Computed values

At the RPBE on r2SCAN+rVV10 geometries level, a shorted capacitor of wurtzite AlN (0001) between Pt(111) electrodes (8 cation planes thick, fcc Pt strained to fit the film, abrupt single-domain model, with 1/3 N added for each outermost cation at its top interface, polarized toward the top interface) (remark: not checked against measurements; an electrode reconstructed; an electrode reconstructed in the reference capacitor; includes any change in the interface's reconstruction) shows a formation energy with respect to the stoichiometric interface and N2 at 0 K, without corrections of 1.56 eV per N added.
According to r2SCAN molecular dynamics, a recoiling Sb atom in GaSb in F-43m (primary knock-on atom with 4 bonds to Ga, directed along [1 0.08 0.09], 55° from head-on with a bonded neighbor, aimed 1.6 Å wide of the Ga atom 4.8 Å ahead, 144-atom system at 0 K) has a greatest distance of the primary recoil atom from its original site for an initial kinetic energy of 6.91 eV of 1.91 Å, a greatest distance of the primary recoil atom from its original site for an initial kinetic energy of 8.29 eV of 2.36 Å, a greatest distance of the primary recoil atom from its original site for an initial kinetic energy of 9.95 eV of 3.01 Å, a greatest distance of the primary recoil atom from its original site for an initial kinetic energy of 11.9 eV of 3.45 Å, a greatest distance of the primary recoil atom from its original site for an initial kinetic energy of 13.1 eV of 3.76 Å and a greatest distance of the primary recoil atom from its original site for an initial kinetic energy of 14.3 eV of 4.52 Å.
According to rev-vdW-DF2, the band of the Si-H stretch of SiH2 bonded to N and O (the lower in wavenumber of 2 such; one mode per cell) at the reacting site before the step O-H* + O-SiH2(NHtBu)* → (O)2SiH2* + tBuNH2 (earlier: SiH2(NHtBu)2 binds at O-H and loses NHtBu as tBuNH2) on amorphous InGaZnO4 with 6.9 OH per nm² (1.2 nm² cell) (remark: one small patch, and a learned potential made the glass) has an average interatomic distance in the bonds that stretch of 1.501 Å.
According to r2SCAN, an In atom (bonded to 6 O; 2.66 Å from the defect) at interstitial H (charge +1; as a hydroxyl; nearest metals Zn at 2.4 Å, Zn at 2.4 Å, Zn at 2.5 Å, In at 2.7 Å and Zn at 2.8 Å) in a-In–Ga–Zn–O with cation ratio In:Ga:Zn = 1:1:2 (remark: such values missed their lab check, which had only other elements; a learned potential made the glass; includes a lasting rearrangement of the glass) has a ¹¹⁵In quadrupolar coupling constant C_Q of -250 MHz and an asymmetry parameter η of the electric field gradient tensor of 0.52.
According to HSE06 on r2SCAN geometries, an O atom (bonded to 4 In; 2.93 Å from the defect) at an O vacancy holding one H (charge +1; as H on metal; the missing O was bonded to 4 In; nearest metals In at 2.2 Å, In at 2.3 Å, In at 2.3 Å, In at 2.4 Å and In at 3.6 Å) in amorphous ternary oxide containing indium and gallium in a mole ratio of 3 to 1 (remark: such values missed their lab check; a learned potential made the glass) has a ¹⁷O quadrupolar coupling constant C_Q of -3.40 MHz.
At the r2SCAN with semicore states level, an O atom (bonded to 2 In and 2 Zn at 1.90 to 2.46 Å) in amorphous In-Zn oxide (In:Zn = 2:1) (defect-free, quenched sample 8) (remark: such values missed their lab check; a learned potential made the glass) shows a ¹⁷O quadrupolar coupling constant C_Q of 3.19 MHz.
According to CCSD(T)//ωB97X-D3(BJ), WBr3F2 + HF → WBr2F3 + HBr (gas-phase protonolysis) (remark: the same calculation in ωB97M-V missed its lab check on transition metals' reaction enthalpies; strong spin-orbit coupling is left out) has a ΔH_rxn at 298 K of 4.2 kJ mol⁻¹.
According to HSE06, Zr on Al's site next to a vacancy of Al in wurtzite AlN in P63mc (charge +1, spin 3/2, about Cs symmetry, nucleus: Al with 4 N at 1.88 to 1.89 Å, 1.89 Å from the atom with the most spin, mean of 2 alike) (remark: the ground state is unsure; the isotropic part lacks core polarization) has an isotropic component of the aluminum-27 hyperfine interaction of -8.47 MHz and a b(²⁷Al) = (A∥ − A_iso)/2 of 0.47 MHz.
According to r2SCAN+rVV10, a single W adatom on Ag-substituted Ru(0001) (Ag in 1/4 of the top layer) (remark: not checked against measurements; the program warned about an electronic state; the slab's magnetism may be an artefact; the added element's arrangement is assumed) has an exchange diffusion barrier with a surface atom of 2.299 eV.
At the PBEsol on rescaled r2SCAN geometries level, a free-standing 0.48 nm diameter [110] nanowire of Al3Zr in I4/mmm (Strukturbericht D0₂₃, 6 atoms per translational repeat, stoichiometry Al4Zr2) (remark: this method missed its lab check on elements' work functions) shows a work function of 3.96 eV.
At the HSE06 ΔSCF on r2SCAN+rVV10 geometries level, an Al atom (in C4H10Al; bonded to 2 C, and to O of the surface) of reacted AlEt3 (split into C4H11AlO (with OH from the slab, with no bond to the surface) and C2H5 (on Si)) on Si0.5Ge0.5(100), with OH on each dimer's Si and H on its Ge, on alternate sides of the row (coverage 0.82 per nm²) (remark: its lab check passed, but had no case like this; one random arrangement of the alloy; its calibration, in a metal, may not carry over; other products may be lower) shows an EB(Al 2p3/2) (adsorbate-free surface E_vac = 0, calibrated to one experimental line) of 78.50 eV.
At the r2SCAN level, near-interface N vacancy in Al2SiO5/GaN(0001) (1.5-Å depth in GaN relative to interface 1, (0001) (Ga-polar) GaN face adjoining Al2SiO5, bonded to 4 Ga atoms) (remark: one site in one model; a metastable level in HSE06; the defect moves or rebonds away from this site; includes a wider rearrangement of the stack; not converged with the cell's size; the same calculation in HSE06 missed its lab check) shows an energy of the +3/+2 transition level relative to the valence-band edge of GaN of 2.05 eV and an energy of the +2/+1 transition level relative to the valence-band edge of GaN of 1.55 eV.
At the r2SCAN+rVV10 level, polar orthorhombic (Pca21) ZrO2 with Nd on 6.25% of the cation sites and compensating vacancies on 1.56% of the O sites ((001) film at -2% biaxial strain, one quasi-random Zr30Nd2O63 cell) (remark: not checked against measurements) shows a lattice constant a of 5.189 Å, a lattice parameter b of 4.982 Å and a lattice constant c of 5.192 Å.
According to HSE06-D3(BJ)//r2SCAN+rVV10 with a ωB97M-V cluster correction, the reaction O-Si(SiCl3)Cl2* + tBuOH → O-Si(SiCl3)Cl(OtBu)* + HCl (co-reactant's ligand exchange; following O-H* + Si2Cl6 → O-Si(SiCl3)Cl2* + HCl; the grafted Si is bonded to one O of the surface; SiCl3 = trichlorosilyl) on (101) face of α-cristobalite (SiO2) bearing 4.9 single silanols (≡Si–OH) per square nanometre (simulation box cross-sectional area: 1.63 nm2) (remark: not checked against measurements) has a pre-reaction adsorption energy (negative = energetically favorable) of -0.86 eV, a net energy change from isolated reactants to isolated products of -0.36 eV, a ΔE_rxn from separated reactants to products still adsorbed on the surface of -0.80 eV and an E_des of the gas-phase product of 0.44 eV.
According to PBEsol ΔSCF on r2SCAN+rVV10 geometries, a Si atom (bonded to 3 H and N) of intact adsorbed SiH3(NiPr2) on bare GaN(10-10) (coverage 1.01 per nm²) (remark: not checked against measurements; at best metastable, as a reacted form is lower) has a Si 2p3/2 binding energy shift relative to Si bonded to 3 H and N in gas-phase SiH3(NiPr2) of 0.15 eV.
At the DD-PBE0 on HSE06 geometries level, a strontium atom occupying a hafnium lattice site adjacent to an yttrium atom occupying a hafnium lattice site (Sr_Hf–Y_Hf) in HfO2 in Pca21 (charge 0, spin 1/2, about C1 symmetry, nucleus: Hf with 7 O at 2.02 to 2.25 Å, 4.39 Å from the atom with the most spin) (remark: a lower, rearranged state exists; the electron may be partly the host's own) shows a net unpaired spin inside the atomic Voronoi polyhedron of 0.002 electrons.
At the PBEsol on rescaled r2SCAN geometries level, a free-standing 3.01 nm thick (11-20) film of Os in P63/mmc (22 atomic layers) (remark: functionals differ widely on its moments) shows a maximum magnetic moment per atomic site of 0.00 μB.
At the PBEsol on HSE06 geometries level, a chromium atom occupying an aluminum lattice site (Cr_Al) in α-Al2O3 (q = +1, S = 1, approximate C1 symmetry) shows a summed spin population Σρ(Al) of 0.03 electrons, a summed spin population Σρ(Cr) of 1.88 electrons and a summed spin population Σρ(O) of 0.09 electrons.
At the HSE06 (partly with r2SCAN force constants) + T-matrix and Boltzmann transport level, a vanadium atom occupying an indium lattice site in zinc-blende InAs in F-43m (neutral defect with 2 unpaired electrons) (remark: the same calculation in r2SCAN missed its lab check; leaves out scattering by the defect's spin or reorientation) shows a concentration of defects at which the phonon thermal conductivity at 300 K falls by 10% of 2.7e+19 cm⁻³ and a concentration of defects at which the phonon thermal conductivity at 300 K falls by 50% of 4e+20 cm⁻³.
At the TASK on r2SCAN geometries level, wurtzite-structure CdSe (P6₃mc) with an In concentration of 1.1×10²¹ cm⁻³, i.e. 6.25% of the Cd replaced (non-SOC calculation, ordered array of charge-neutral dopants, undoped r2SCAN+rVV10 cell parameters) (remark: not checked against measurements) shows a ΔEV on doping (host-core aligned) of -0.042 eV, a valence-band-edge spectral weight after doping of 96 %, an In character of the VBM of 0.3 %, a ΔE_CBM (doped minus undoped, host cores aligned) of -0.319 eV, an unfolded spectral weight of the conduction band minimum of 82 % and an In character at the bottom of the conduction band of 16 %.
At the r2SCAN+rVV10 level, a defect-free freestanding 1H-WS2 monolayer with one Si atom on it (remark: r2SCAN+rVV10 missed the one such barrier measured; bonds of the sheet break open) shows an energy of the penetration transition state with respect to the isolated atom of 1.96 eV.
At the DD-PBE0 on HSE06 geometries level, a nickel atom occupying a titanium lattice site (Ni_Ti) in anatase TiO2 in I41/amd (charge +1, spin 1/2, about Cs symmetry, nucleus: Ti with 6 O at 1.87 to 2.39 Å, 2.39 Å from the atom with the most spin) (remark: hardly checked against measurements for such a metal; a lower, rearranged state exists) shows an isotropic HFCC of titanium-47 of 1.27 MHz and an axial component of the ⁴⁷Ti hyperfine tensor, (A∥ − a_iso)/2 of 0.02 MHz.
According to ωB97M-V/SMD//B3LYP-D4, the transition state in the aqueous cleavage of the Si-C bond of SiH-CH2 at a corner of the cage Si4(CH2)6, whose other corners bear H (a cluster model of SiC) by HF2⁻ (3 further explicit waters, etchant at 1 mol/L, direct path with no adduct; at this point: Si-F forms, Si-C breaks and H transfer) has a Wiberg bond index of the Si–C bond to the leaving group of 0.25, a central Si atomic charge (IAO) of 1.35 e, an IAO atomic charge on the departing C atom of -1.16 e and a forming-bond Si–F Wiberg index of 0.44.
According to RPBE//r2SCAN+rVV10, the reaction Ge-H* + SiH2(NEt2)2 → Ge-SiH2(NEt2)* + HNEt2 (ligand exchange on a hydrogen-ended surface) on dimerized Ge(100)-(2×1), θ(H) = 1 ML, one H on every dimer atom (slab model with a 1.28 nm² lateral cell) (remark: not checked against measurements; a lower path may exist) has an activation barrier relative to the adsorbed state of 0.51 eV, an apparent activation energy (TS relative to the separated reactants) of 1.08 eV, an Eb,rev referenced to the adsorbed products of 0.61 eV and an effective energy barrier including the desorption step (largest climb from any state to any later state) of 1.08 eV.
At the r2SCAN+rVV10 level, a wurtzite Al0.67Sc0.33N(0001) capacitor with short-circuited Pt(111) electrodes (8 cation planes thick, ordered alloy with zigzag chains of the rarer cation, fcc Pt strained to fit the film, abrupt single-domain model, with Ga in place of all the outermost cations at its top interface, polarized toward the top interface, at the interface that the polarization points away from) (remark: not checked against measurements) shows a d_int (last cation plane of the film to first plane of the electrode) of 2.58 Å, a first-layer buckling of the electrode of 0.39 Å, a total Bader charge in the interface-side half of the electrode slab of 0.65 e/nm², a mean N Bader charge (outermost N sites of the film) of -1.83 e and a maximum height of the film's N atoms above its outermost cation plane of 0.51 Å.
According to LAK on r2SCAN geometries, Zn2SnO4 (P4122) with 6.25% of the Zn sites occupied by In (1.5×10²¹ cm⁻³) (uncharged dopants in a regular array, each next to 6 oxygen atoms, r2SCAN lattice as before doping, point symmetry 2 at the dopant, SOC ignored) (remark: not checked against measurements; another form is close in energy, and other methods may prefer it) has a number of conduction-band electrons per donor of 1.
At the HISS level, an O vacancy near the interface of SiO2 on Si0.75Ge0.25(110) strained to Si (0.3 Å into the amorphous SiO2 from interface 1, at a site bonded to 2 Si, Fermi level at the VBM of Si0.75Ge0.25, against O2 molecules) (remark: one site in one model; includes a wider rearrangement of the stack; not checked against measurements) shows an E^f (q = -1) of 7.67 eV and an E^f (q = -2) of 8.98 eV.
At the r2SCAN+rVV10 level, a lone Li atom on unsupported monolayer 1H-MoS2 with one S vacancy on the upper face, under 6% in-plane biaxial tension (remark: this method missed its lab check) shows a −ΔE_ads at the most stable site, relative to the free atom of 3.19 eV, a transition-state energy relative to the isolated atom, for passage through the sheet of -1.06 eV, a formation energy at the most stable site, referenced to bulk Li of -1.57 eV, a formation energy of the pass-through transition state, referenced to bulk Li of 0.57 eV, an energy at the most stable site relative to an adatom on the pristine sheet of -0.39 eV and an energy at the through-sheet saddle point with respect to an adatom on the defect-free sheet of 1.75 eV.
At the LAK on r2SCAN geometries level, titanium-doped Zn2SnO4 (P4122) (Ti on 6.25% of Sn sites, 7.7 × 10²⁰ Ti atoms per cm³) (periodic neutral impurities, r2SCAN lattice of the undoped host, spin-orbit coupling neglected) (remark: not checked against measurements) shows a ΔEV on doping (host-core aligned) of -0.002 eV, a valence-band-edge spectral weight after doping of 99 %, a Ti character of the VBM of 0.1 %, a ΔE_CBM (doped minus undoped, host cores aligned) of 0.077 eV, an unfolded spectral weight of the conduction band minimum of 98 % and a Ti character at the bottom of the conduction band of 0.3 %.
At the rev-vdW-DF2 level, CoCl2/CoSi2(111) (Si-terminated, Si precoverage 16.1 nm⁻²) (slab area 1.12 × 10⁻¹⁴ cm² per cell) (remark: it may split as it lands) shows a net QTAIM charge on the adsorbate of -1.56 e, a change in work function due to adsorption of 0.05 eV and a highest harmonic wavenumber of the adsorbate of 319 cm^-1.
According to ωB97X-D3(BJ), the gas-phase ligand exchange MnCp2 + AlCl3 → MnCpCl + AlCpCl2 (remark: a ground state's spin is unsure) has a ΔS_rxn at 298 K and 1 bar of 7.3 J/(mol K) and a ZPE correction to ΔH_rxn of 4.4 kJ mol⁻¹.
At the HSE06 level, an Al vacancy near the interface of Al0.5Ga0.5N strained in-plane to the GaN(0001) lattice (Al0.5Ga0.5N side of interface 2, which is the N-polar (000-1) face of GaN, 3.5 Å in, 4 N nearest neighbours) (remark: one site in one model; this method missed its lab check) shows a Fermi contact coupling of 14N at the atom carrying the most spin, charge state -2 of 35.9 MHz.